Computed values

Within HSE06, Ca2CrO3 (Immm) is found to have a calculated energy band gap of 2.69 eV.
CsAgPtTe₂ (P2/m) was studied in r2SCAN, where its calculated energy band gap equals 0.32 eV.
Na2Pt2In (P-3m1) was studied in r2SCAN, where its calculated energy band gap equals 0.00 eV.
Cs2TiSe3 (Cmcm) was studied in HSEsol, where its calculated energy band gap equals 1.73 eV.